Simulation summary

AlN (space group Fm-3m, cubic), chlorine-for-nitrogen substitution (Cl_{N}), 6.25% Cl substitution
functional: r2SCAN
unit-cell edge length a: 4.129 Å
⟨d⟩ from the doped site to its 6 NNs: 2.252 Å
change in average atomic volume: 6.928 %

ordered Sb2S0.5Te2.5 (space group Pm, monoclinic), bromine-for-tellurium substitution (Br_{Te}) (site 2 of 5), substituted fraction x = 1/20
functional: r2SCAN+D3(BJ)
unit-cell edge length a: 7.255 Å
cell parameter along the b axis: 4.295 Å
cell length c: 10.45 Å
⟨d⟩ from the doped site to its 6 NNs: 3.268 Å
change in average atomic volume: 0.174 %

Ru2RhCo3Al6 (space group P1, triclinic), manganese-for-cobalt substitution (Mn_{Co}) (site 1 of 3), substituted fraction x = 1/9
functional: r2SCAN
remark: doubtful
unit-cell edge length a: 2.975 Å
cell parameter along the b axis: 6.486 Å
cell length c: 8.201 Å
⟨d⟩ from the doped site to its 14 NNs: 2.723 Å

Zr2Cu2P3 (space group P-1, triclinic), arsenic-for-phosphorus substitution (As_{P}) (next to 4 Cu and 3 Zr), substituted fraction x = 1/12
functional: r2SCAN
unit-cell edge length a: 3.682 Å
cell parameter along the b axis: 7.010 Å
cell length c: 9.283 Å
⟨d⟩ from the doped site to its 7 NNs: 2.536 Å
change in average atomic volume: 0.979 %

MnFe3Se4 (space group P-42m, tetragonal), indium-for-manganese substitution (In_{Mn}), substituted fraction x = 1/4
functional: PBEsol
unit-cell edge length a: 5.325 Å
cell length c: 5.343 Å
⟨d⟩ from the doped site to its 10 NNs: 2.663 Å
change in average atomic volume: 0.691 %

MgLaCuGa (space group F-43m)
functional: r2SCAN
unit-cell edge length a: 6.995 Å

ordered PtSe1.5Te0.5 (space group Pm, monoclinic), antimony-for-tellurium substitution (Sb_{Te}), substituted fraction x = 1/4
functional: r2SCAN+D3(BJ)
unit-cell edge length a: 5.111 Å
cell parameter along the b axis: 3.822 Å
cell length c: 6.617 Å
⟨d⟩ from the doped site to its 3 NNs: 2.657 Å
change in average atomic volume: -1.144 %

Pt2B (space group P63/mmc, hexagonal), iron-for-platinum substitution (Fe_{Pt}), substituted fraction x = 1/16
functional: r2SCAN
unit-cell edge length a: 2.933 Å
cell length c: 10.24 Å
⟨d⟩ from the doped site to its 3 NNs: 2.262 Å
change in average atomic volume: -0.618 %

Mg2Zn3SSe4 (space group Imm2, orthorhombic), beryllium-for-magnesium substitution (Be_{Mg}) (next to 4 Se), substituted fraction x = 1/10
functional: HSE06
unit-cell edge length a: 4.033 Å
cell parameter along the b axis: 4.044 Å
cell length c: 28.56 Å
⟨d⟩ from the doped site to its 4 NNs: 2.274 Å
change in average atomic volume: -1.693 %

Rb2N3I (space group P4/mbm, tetragonal), tellurium-for-iodine substitution (Te_{I}), substituted fraction x = 1/8
functional: HSE06
unit-cell edge length a: 6.330 Å
cell length c: 8.229 Å
⟨d⟩ from the doped site to its 18 NNs: 4.116 Å
change in average atomic volume: 0.305 %

C16 Al2Cu, nickel-for-aluminum substitution (Ni_{Al}), 25% Ni substitution
functional: r2SCAN
remark: doubtful: the cells may differ in a second way, such as a distortion that only some of them made, so their differences needn't come from the stated change
unit-cell edge length a: 5.987 Å
cell length c: 4.849 Å
⟨d⟩ from the doped site to its 15 NNs: 3.008 Å
change in average atomic volume: 0.419 %

PbSnS2 (space group R-3m, rhombohedral)
functional: r2SCAN
unit-cell edge length a: 4.168 Å
cell length c: 40.85 Å

Li7AuN2 (space group Cmmm, orthorhombic), carbon-for-nitrogen substitution (C_{N}), substituted fraction x = 1/12
functional: r2SCAN
unit-cell edge length a: 6.408 Å
cell parameter along the b axis: 10.44 Å
cell length c: 3.856 Å
⟨d⟩ from the doped site to its 7 NNs: 2.096 Å
change in average atomic volume: 1.222 %

Pd2Au3In8 (space group Cmmm)
functional: r2SCAN
unit-cell edge length a: 9.290 Å
cell parameter along the b axis: 13.07 Å
cell length c: 4.670 Å
mass per unit volume: 10.09 g/cm3
mean nearest-neighbor separation: 2.780 Å
shortest interatomic distance: 2.730 Å

CaY2InN (space group P4/mmm)
functional: r2SCAN
unit-cell edge length a: 4.828 Å
cell length c: 4.845 Å

γ′-TiCo3, iron-for-cobalt substitution (Fe_{Co}), substituted fraction x = 1/24
functional: PBEsol
unit-cell edge length a: 3.530 Å
⟨d⟩ from the doped site to its 12 NNs: 2.502 Å
change in average atomic volume: 0.201 %

NaRhS2 (space group P-3m1, trigonal)
functional: HSE06
unit-cell edge length a: 3.583 Å
cell length c: 6.363 Å
mass per unit volume: 4.459 g/cm3
mean nearest-neighbor separation: 2.508 Å
average nearest-neighbor distance around Na (CN = 8): 2.949 Å

LaRhBN (space group P4/nmm, tetragonal), yttrium-for-lanthanum substitution (Y_{La}), substituted fraction x = 1/8
functional: PBEsol
unit-cell edge length a: 3.819 Å
cell length c: 7.436 Å
⟨d⟩ from the doped site to its 13 NNs: 2.871 Å
change in average atomic volume: -1.173 %

LaYPdCu (space group F-43m, cubic)
functional: r2SCAN
unit-cell edge length a: 7.159 Å
mass per unit volume: 7.201 g/cm3
mean nearest-neighbor separation: 3.100 Å
shortest interatomic distance: 3.100 Å

Sn2TiS4Se2 (space group C2/m, monoclinic)
functional: r2SCAN+D3(BJ)
unit-cell edge length a: 13.50 Å
cell parameter along the b axis: 3.628 Å
cell length c: 8.783 Å
mass per unit volume: 4.588 g/cm3
mean nearest-neighbor separation: 2.533 Å
lattice parameter β (conventional cell): 105.9 °

InSiTe3 (space group P-31m, trigonal), magnesium-for-indium substitution (Mg_{In}), 25% Mg substitution
functional: r2SCAN+D3(BJ)
unit-cell edge length a: 7.014 Å
cell length c: 7.236 Å
⟨d⟩ from the doped site to its 6 NNs: 2.986 Å
change in average atomic volume: -1.441 %

MgO2 (space group Pa-3), Pt substituting for Mg, 25% Pt
functional: r2SCAN
unit-cell edge length a: 4.896 Å
⟨d⟩ from the doped site to its 6 NNs: 1.956 Å
change in average atomic volume: 3.860 %

L21 Co2MnGa, magnesium-for-cobalt substitution (Mg_{Co}), substituted fraction x = 1/16
functional: r2SCAN
unit-cell edge length a: 5.735 Å
⟨d⟩ from the doped site to its 8 NNs: 2.591 Å
change in average atomic volume: 3.068 %

TaSi2 (space group P3112, trigonal), titanium-for-tantalum substitution (Ti_{Ta}), substituted fraction x = 1/9
functional: r2SCAN
unit-cell edge length a: 4.774 Å
cell length c: 6.557 Å
⟨d⟩ from the doped site to its 10 NNs: 2.677 Å
change in average atomic volume: -0.330 %